Simulation summary

[PBEsol ΔSCF on r2SCAN+rVV10 geometries] amorphous SiO2 with 4.1 OH groups/nm², Ti atom (bonded to 4 I, and to 2 O of the surface) of intact adsorbed TiI4, adsorbate coverage of 0.69 per nm² (remark: its lab check passed, but had no case like this; one small patch, and a learned potential made the glass; the surface is metastable, as it has a lower form; its calibration, in a metal, may not carry over; less sure for a transition metal in a compound): E_B(Ti 2p3/2) (adsorbate-free surface E_vac = 0, calibrated to one experimental line) = 462.06 eV
[PBEsol (partly with r2SCAN force constants) + T-matrix and Boltzmann transport] zinc-blende GeSi, Mn_Ge center, ordered host lattice, charge-neutral defect, N↑ − N↓ = 3 (remark: the same calculation in r2SCAN missed its lab check; leaves out scattering by the defect's spin or reorientation; rough, as its electronic state depends on the k-points; the real, disordered material conducts heat much less well): phononic thermal conductivity at room temperature with 1 × 10¹⁷ defects per cubic centimeter = 106 W m-1 K-1, κ_L at room temperature with 1 × 10¹⁸ defects/cm³ = 92.8 W m-1 K-1, k_L (300 K, defect conc. 1e19 cm⁻³) = 60.7 W m-1 K-1, k_ph (300 K, defect conc. 1e20 cm⁻³) = 25.3 W m-1 K-1, κ_L at room temperature with 1 × 10²¹ defects/cm³ = 7.49 W m-1 K-1
[rev-vdW-DF2//r2SCAN+rVV10] Cl-covered monoclinic HfO2(-111), 9.2 Cl atoms/nm², reaction Hf(CH3)3* + Cl* → Hf vacancy + HfCl(CH3)3(g) at a top Hf atom (originally bonded to 4 O and 3 Cl), surface area of 1.31 nm² per cell (remark: not checked against measurements; includes the strain of a crowded layer; may include a rearrangement of the surface): desorption energy of the etching product = 1.22 eV
[RPBE] Si (Fd-3m), ordered O-for-Si substitution (1 per 16 Si sites), neutral Si15O cell of symmetry Imm2: average cell edge a reduced to the host unit cell = 5.598 Å, mean lattice constant b (of the host's cell) = 5.43 Å, mean cell parameter c, normalised to the host cell = 5.430 Å, mean interaxial angle α in the host-cell setting = 88.33 degrees
[r2SCAN-D4//ωB97X-D3(BJ)] gas-phase dissociative ionization e⁻ + AlMe(NMe2) → AlMe + NMe2⁺ + 2 e⁻ (remark: not checked against measurements; a ground state's spin is unsure; the ion is taken intact, though it has a lower isomer): minimum energy thermochemically required for the reaction at 0 K = 11.11 eV
[HSE06 on r2SCAN geometries] a-In–Ga–Zn–O with cation ratio In:Ga:Zn = 1:4:1, In atom (neighbours O at 2.10, 2.13, 2.13, 2.16 and 2.27 Å; nearest metal Ga at 3.26 Å; 5.17 Å from the defect) at an O vacancy (charge +1; the missing O was bonded to 1 Ga and 2 Zn; nearest metals Zn at 1.6 Å, Ga at 2.0 Å, Zn at 2.2 Å, Ga at 3.2 Å and In at 3.6 Å) (remark: not checked against measurements; a learned potential made the glass; this method's Ga and In couplings were 30 to 70% too small in two measured radicals; the isotropic part lacks core polarization; this form is never the stable one in HSE06): isotropic hyperfine constant A_iso of ¹¹⁵In = 67.2 MHz, ¹¹⁵In A-tensor principal value (smallest by absolute value) = 64.1 MHz, principal hyperfine parameter A_ii of ¹¹⁵In (second largest in magnitude) = 64.4 MHz, A_max(¹¹⁵In) (hyperfine principal value of largest magnitude) = 73.0 MHz
[CCSD(T)//ωB97X-D3(BJ)] electron-induced dipolar dissociation of gaseous SiF2Br2 into F⁻ and SiFBr2⁺ (remark: not checked against measurements): minimum energy thermochemically required for the reaction at 0 K = 11.22 eV
[optB88-vdW//rev-vdW-DF2] reaction Mo((CH3)3CN)2(N(CH3)2)* → Mo((CH3)3CN)2* + N(CH3)2* on Mo(321) (remark: the same calculation in rev-vdW-DF2 missed its lab check): transition-state energy relative to the adsorbed reactant = 0.61 eV
[rev-vdW-DF2] pristine (110) facet of W, ordered monolayer of the carboxylic acid C9H18O2 (R-COOH → RCOO* + ½ H2, R = octyl), grafting density 3.54 molecules/nm², 1 per simulation cell (remark: this kind of calculation missed its lab check; such changes were mostly too negative; a carboxylate has bent over, and binds through its carbon too): ΔΦ = -1.08 eV
[rev-vdW-DF2] I substituting for one Ni atom at a depth of 4.0 Å in Ni/Si-terminated NiSi(111), lattice parameters b < a < c (remark: metastable, as a structure with a displaced host atom lies over 1 eV lower): h_I above the clean-surface top atomic plane = -3.54 Å, I off-centering distance = 0.60 Å, shortest I–Ni distance = 2.41 Å, shortest I–Si distance = 2.60 Å, QTAIM charge of I = -0.29 e, maximum atomic displacement d_max in the host = 1.18 Å
[ωB97M-V/SMD//B3LYP-D4] the intermediate in the aqueous oxidation of the Si-H bond of Si-H on the dimer of a nine-atom cage cut from Si(100) and capped with H (a cluster model of silicon) by HO2⁻, 3 further explicit waters, etchant at 1 mol/L, multistep oxidation; at this point: adduct: bond order (Wiberg) of the Si–H linkage to the departing fragment = 0.89, partial charge on the central Si from IAO population analysis = 0.41 e, charge of the departing H atom in the intrinsic atomic orbital basis = -0.15 e, WBI of the newly formed Si–O bond = 0.38
[transition-state theory on rev-vdW-DF2//r2SCAN+rVV10] clean Si0.75Ge0.25(001)-(2×1) surface, pseudomorphically strained to Si (−1.0% strain), reaction Si2H6(g) → Si2H5* + H* (dissociative adsorption) at the two atoms of one dimer (bare Si and bare Si), A = 2.36 nm² per surface cell (remark: r2SCAN+rVV10 missed its lab check on barriers; one random arrangement of the alloy): log10 of the rate constant in s⁻¹ from the adsorbed state at 800 °C = 10.6, log10 of the rate constant in s⁻¹ from the adsorbed state at 1000 °C = 10.7
[r2SCAN+rVV10//rev-vdW-DF2] CH3C(C)CH* dissociation to CH3C(C)C* + H* at the (10-15) surface of ruthenium (remark: not checked against measurements): reaction energy with each species adsorbed separately = 0.25 eV
[harmonic transition-state theory on rev-vdW-DF2] reaction MoH(Cp)* → MoH* + (Cp)* on Mo/N-terminated β-Mo2N(001) (remark: this method missed its lab check on barriers; only an estimate, as no saddle converged): log10 of the rate constant of the forward reaction in s⁻¹ at 200 °C = -3.1, log10 of the rate constant of the forward reaction in s⁻¹ at 300 °C = -0.3, log10 of the rate constant of the forward reaction in s⁻¹ at 400 °C = 1.6, base-10 logarithm of the per-site reverse rate constant in s⁻¹ at 300 °C and unit coverages = 7.4
[LAK on r2SCAN geometries] amorphous In-Ga-Zn oxide (In:Ga:Zn = 3:1:1), O atom (bonded to 3 In and 1 Ga; 2.94 Å from the defect) at an O vacancy (charge 0; the missing O was bonded to 2 In and 1 Ga; nearest metals Ga at 1.6 Å, In at 1.9 Å, In at 2.6 Å, In at 3.5 Å and In at 3.7 Å) (remark: such values missed their lab check; a learned potential made the glass; it may ionize in a larger cell): ¹⁷O quadrupole coupling constant (C_Q) = 3.70 MHz
[ωB97M-V//ωB97X-D3(BJ)] gas-phase dissociative electron attachment e⁻ + SiMe(NEt2) → Si(NEt2) + CH3⁻ (remark: not checked against measurements): minimum energy thermochemically required for the reaction at 0 K = 3.11 eV
[r²SCAN] monoclinic P21/c HfO2 doped with 6.25% Ti on the cation sites, fully relaxed, single Hf30Ti2O64 SQS: average clamped static dielectric constant = 18.9, smallest principal component of the clamped static dielectric tensor = 15.2, middle principal static relative permittivity at fixed strain = 19.6, largest principal static relative permittivity ε^S = 21.9
[r2SCAN+rVV10//rev-vdW-DF2] reaction Ir(EtCp)(chd)* + O* → Ir(EtCp)* + cyclo[CH(O)CHCH2CH2CHCH]* on Ir(111), chd: 1,3-cyclohexadiene (remark: the same calculation in rev-vdW-DF2 missed its lab check; the path may rise further; only an estimate, as no saddle converged): ΔE‡ from the separately adsorbed reactants = 1.26 eV
[PBEsol] cubic C (Fd-3m), Ag_i center, most stable configuration on the diffusion path (remark: a rival form or path lies close; the same calculation in r2SCAN missed its lab check): relaxation volume of the defect with charge 0 = 23.0 Å^3
[optB88-vdW//r2SCAN+rVV10] AlN(0001), with NH2 on three in four of the top Al atoms and NH3 on the rest, tetrakis(ethylmethylamido)hafnium adsorbed, 1.00 nm² cell (remark: not checked against measurements; crowded by its periodic images; the polar slab has an unscreened field): adsorption energy of the intact molecule, negative when bound = -1.31 eV
[r2SCAN+rVV10] HfCl4 on an otherwise clean Pd(111) surface, molecular adsorption, coverage 0.95 nm⁻²: adsorbate net charge from Bader analysis = 0.02 e, change in surface work function due to the adsorbate = 0.53 eV
[DD-r2SCAN] 4H-SiC (P63mc), Pt_Si center, Si(h) site, total magnetization 3 μ_B (q = -1) and 2 μ_B (q = -2) (remark: such values missed their lab check): relaxation energy in charge state -1, from the equilibrium geometry of charge state -2 = 0.26 eV, Huang–Rhys factor on the q = -1 potential energy surface, starting from the q = -2 structure = 4.3, effective vibrational energy ħΩ of the charge -1 state along the -1/-2 configuration coordinate = 49 meV, relaxation energy in charge state -2, from the equilibrium geometry of charge state -1 = 0.26 eV, Huang–Rhys factor on the q = -2 potential energy surface, starting from the q = -1 structure = 4.2, effective vibrational energy ħΩ of the charge -2 state along the -1/-2 configuration coordinate = 49 meV
[RPBE//rev-vdW-DF2] IrH(CO)3(a) → Ir(CO)3(a) + H(a) on IrAl(110)-Al/Ir (remark: this method puts whole depositions too far uphill): reaction energy with each species adsorbed separately = -0.52 eV
[r²SCAN] a-In–Ga–Zn–O with cation ratio In:Ga:Zn = 4:2:3, O atom (bonded to 2 In and 1 Ga at 1.79 to 2.17 Å), no defects, quench #5 (remark: such values missed their lab check; a learned potential made the glass): ¹⁷O quadrupole coupling constant (C_Q) = 5.49 MHz, EFG asymmetry parameter η = 0.81
[PBE0-D3(BJ)//ωB97X-D3(BJ)] gas-phase dissociative electron attachment e⁻ + SnH3(OSiMe3) → SnH2(OSiMe3) + H⁻ (remark: not checked against measurements): minimum energy thermochemically required for the reaction at 0 K = 2.44 eV
[r²SCAN] amorphous InGaZnO4, O atom (bonded to 4 In at 2.11 to 2.35 Å), defect-free, quenched sample 8 (remark: such values missed their lab check; a learned potential made the glass): ¹⁷O quadrupole coupling constant (C_Q) = 2.69 MHz, EFG asymmetry parameter η = 0.85
[PBEsol + harmonic transition-state theory on rescaled r2SCAN geometries and vibrations] cubic V (Im-3m), interstitial H (H_i) diffusion, tunneling neglected (remark: the same calculation in r2SCAN missed its lab check on activation energies; run without spin, though r2SCAN would give the crystal moments; rough, as the barrier is comparable to kT): common logarithm of the diffusion constant in m² s⁻¹ at 100 °C = -7.8, common logarithm of the diffusion constant in m² s⁻¹ at 400 °C = -7.3, common logarithm of the diffusion constant in m² s⁻¹ at 800 °C = -7.1, apparent activation energy of the diffusion coefficient at 400 °C = 0.08 eV, log₁₀[D₀/(m² s⁻¹)] at 400 °C = -6.7
[r2SCAN+rVV10] 180° polarization domain wall on (21-30) in wurtzite-structure MgSe, an IDB* broken by a kink at every 2.5 cells, which steps forward by shifting these kinks along, with both directions across the polar axis strained by -3% (remark: this method missed its lab check): expansion normal to the domain wall = 10 pm
[PBE0-D3(BJ)] gas-phase reaction SnMe3(iPr-amd) → SnMe3 + iPr-amd, iPr-amd: N,N'-diisopropylacetamidinato (remark: not checked against measurements): bond dissociation enthalpy, ΔH_298 = 292.3 kJ mol⁻¹, reaction entropy at 298 K and 1 bar = 210 J/(mol K)
[HSE06+rVV10 on r2SCAN+rVV10 geometries] single iridium atom on free-standing monolayer 1H-MoS2 with O in place of both S atoms of one column (remark: the same calculation in r2SCAN+rVV10 missed its lab check): transition-state energy for penetration relative to the free atom = 0.09 eV, energy change from an adatom on the pristine sheet to the transition state for crossing the sheet = 3.12 eV
[ωB97M-V//ωB97X-D3(BJ)] gas-phase dissociative ionization e⁻ + Mo(allyl)2 → Mo(allyl) + allyl⁺ + 2 e⁻ (remark: not checked against measurements; a ground state's spin is unsure): minimum energy thermochemically required for the reaction at 0 K = 11.17 eV
[HSE06] V_O defect in the Ti3AlC(001)–m-HfO2(001)–Ti3AlC(001) sandwich, monoclinic HfO2 region, 6.9 Å away from the last atomic plane of the electrode at interface 1, bonded to 4×Hf, 7.5×10¹³ cm⁻² (remark: one site in one model; includes a false magnetism of the electrode; not checked against measurements): defect formation energy at the electrode Fermi level, referenced to O2 molecules = 6.44 eV, oxygen scavenging energy of this site, with the O ending as an interstitial in the electrode interior (negative = favorable) = 2.45 eV, ΔE_scav for O from this site into a C vacancy already present in the electrode (< 0 favourable) = 1.18 eV, O transfer energy from this site to the nearer interface (negative = favourable) = 1.08 eV